MEAM (force field) run on CuCo3 (space group P-6m2), (0001) biaxial strain, ε = +1.6% finished: elastic strain energy = 5.580 meV/atom, avg. in-plane stress (+ = tension) = 4.804 GPa
SevenNet-0 (machine-learned potential) run on CuNi3Fe2 (space group P4/mmm), (110) biaxial strain, ε = -1.5% finished: elastic strain energy = 1.846 meV/atom, avg. in-plane stress (+ = tension) = -1.670 GPa
r²SCAN run on ZnTe (space group P6_3mc), (0001) biaxial strain, ε = -1% finished: elastic strain energy = 2.126 meV/atom, avg. in-plane stress (+ = tension) = -1.177 GPa
PET-MAD-S 1.6 (machine-learned potential) run on Ni3CuBa2P8 (space group P-4m2), uniaxially strained by -3.6% along [110], zero transverse strain finished: elastic strain energy = 12.39 meV/atom, applied uniaxial stress (σ > 0 for tension) = -6.324 GPa
PBEsol run on ordered Cd0.875Zn0.125Se0.125Te0.875 (space group R3m), (0001) biaxial strain, ε = +1% finished: elastic strain energy = 1.419 meV/atom, avg. in-plane stress (+ = tension) = 0.732 GPa
PET-OMAD-S (machine-learned potential) run on Sc3Zn4Si4 (space group Immm), -2.4% uniaxial strain along [010] finished: elastic strain energy = 2.789 meV/atom, applied uniaxial stress (σ > 0 for tension) = -2.385 GPa
PET-OMAD-S (machine-learned potential) run on InHf2P (space group P6_3/mmc), (0001) biaxial strain, ε = +0.75% finished: elastic strain energy = 1.060 meV/atom, avg. in-plane stress (+ = tension) = 1.093 GPa
SevenNet-l3i5 (machine-learned potential) run on η-Sn4Au (space group Ccce), +3.6% [100] uniaxial strain finished: elastic strain energy = 2.271 meV/atom, applied uniaxial stress (σ > 0 for tension) = 0.775 GPa
MACE-MPA-0 (machine-learned potential) run on Ti2SrEuO6 (space group I-42m), +1.5% (001) biaxial strain, out-of-plane dimension fixed finished: elastic strain energy = 6.422 meV/atom, avg. in-plane stress (+ = tension) = 5.425 GPa
SevenNet-l3i5 (machine-learned potential) run on Al5Ni4Pt (space group P4/m), (001) biaxial strain, ε = -3% finished: elastic strain energy = 2.705 meV/atom, avg. in-plane stress (+ = tension) = -0.970 GPa
HSE06 run on BiSc2LiO6 (space group R3), -2.25% (0001) biaxial strain, out-of-plane dimension fixed (remark: doubtful: two programs disagree under PBEsol) finished: elastic strain energy = 13.77 meV/atom
r²SCAN run on Hg2Mg2Sr (space group I4/mmm), (100) biaxial strain, ε = +0.8% (remark: doubtful: the k-mesh, or the interpolation on it, may be too coarse) finished: elastic strain energy = 0.284 meV/atom, avg. in-plane stress (+ = tension) = 0.252 GPa
MACE-MPA-0 (machine-learned potential) run on InScNa2Cl6 (space group R3), +1.5% [1-100] uniaxial strain finished: elastic strain energy = 0.289 meV/atom, applied uniaxial stress (σ > 0 for tension) = 0.218 GPa
AM05 run on rock-salt TlCl (space group Fm-3m), +2% (110) biaxial strain, out-of-plane dimension fixed finished: elastic strain energy = 3.560 meV/atom, avg. in-plane stress (+ = tension) = 0.795 GPa
PBEsol run on Ti2PbBaO6 (space group Amm2), uniaxially strained by +2.4% along [010], zero transverse strain finished: elastic strain energy = 5.223 meV/atom, applied uniaxial stress (σ > 0 for tension) = 5.661 GPa
r2SCAN+D3(BJ) run on Li10SiP2Se12 (space group P4_2mc), +1% [100] uniaxial strain finished: elastic strain energy = 0.181 meV/atom, applied uniaxial stress (σ > 0 for tension) = 0.264 GPa
PBEsol run on Zn3AuCd2 (space group R-3m), (0001) biaxial strain, ε = +2% (remark: doubtful) finished: elastic strain energy = 4.545 meV/atom
OFR2 run on ordered PbSe0.5S0.5 (space group P4/mmm), [001], [110] shear strain component = +4.5% finished: elastic strain energy = 3.162 meV/atom, tangential stress = 0.828 GPa
r²SCAN run on Y3ZrRh4 (space group P4/mmm), +2% biaxial strain in the (001) plane, other dimensions held (remark: doubtful) finished: elastic strain energy = 13.59 meV/atom
PBEsol run on GaCd2AgSe4 (space group Cm), (010) biaxial strain, ε = -1% finished: elastic strain energy = 1.273 meV/atom, avg. in-plane stress (+ = tension) = -0.681 GPa
PET-OMAD-S (machine-learned potential) run on MoNb (space group Pm-3m), uniaxially strained by -3% along [110], zero transverse strain finished: elastic strain energy = 13.45 meV/atom, applied uniaxial stress (σ > 0 for tension) = -9.110 GPa
PBEsol run on pyrite-type SnO2 (space group Pa-3), +2.25% shear strain between [110] and [001] finished: elastic strain energy = 1.942 meV/atom, tangential stress = 2.464 GPa
PET-MAD-S 1.6 (machine-learned potential) run on CoTa2 (space group I4/mcm), (110) biaxial strain, ε = -1% finished: elastic strain energy = 2.550 meV/atom, avg. in-plane stress (+ = tension) = -2.765 GPa
r²SCAN run on cinnabar CdTe, [11-20], [1-100] shear strain component = +1.5% finished: elastic strain energy = 0.413 meV/atom, tangential stress = 0.271 GPa